DFT results

At the PBEsol ΔSCF on r²SCAN+rVV10 geometries level, an N atom (in NH2; bonded to 2 H, and to O of the surface; accepting an H bond from O, donating an H bond to O) of reacted NH (turned into NH2 (with H from the slab, on O)) on α-cristobalite SiO2(101) with 4.9 single silanols per nm² (coverage 0.61 per nm²) (remark: not checked against measurements; other products may be lower) shows a ΔEB(N 1s) relative to N bound to 3 H in NH3(g) of 1.28 eV.
At the r2SCAN level, a Ga atom (bonded to 3 O and 1 H; to 4 O without the defect; 1.72 Å from the defect) at an O vacancy holding one H (charge +1; as H on metal; the missing O was bonded to 1 In and 2 Ga; nearest metals Ga at 1.8 Å, Ga at 1.8 Å, In at 2.2 Å, Zn at 3.4 Å and In at 3.4 Å) in reduced-density amorphous InGaZnO4 (ρ = 5.53 g cm⁻³) (remark: such values missed their lab check; a learned potential made the glass) shows a ⁷¹Ga quadrupole coupling C_Q (eQV_zz/h) of 24.7 MHz and a quadrupolar asymmetry parameter ηQ of 0.80.
At the detailed balance with unit sticking on rev-vdW-DF2 level, (CH3)3CNH2 adsorbed on Ru(0001) (remark: this method missed its lab check on binding energies) shows a log10 of the desorption rate constant in s⁻¹ at 200 °C of 2.4, a log10 of the desorption rate constant in s⁻¹ at 300 °C of 4.9 and a log10 of the desorption rate constant in s⁻¹ at 400 °C of 6.7.
At the r²SCAN on r²SCAN+rVV10 geometries level, a C atom (in C5H5Co; bonded to H, 2 C and Co; one of 5 alike) of the adsorbed product of the step Si-H* + CoCp2 → Si-Co(C5H5)* + CpH on Si(100)-(2×1):H with H–Si–Si–H dimers (0.85 nm⁻² coverage) (remark: the product may have lower forms) shows a Bader charge on C in the ground state of -0.24 e and a spread of initial-state C 1s binding-energy shifts over like sites (maximum minus minimum) of 0.44 eV.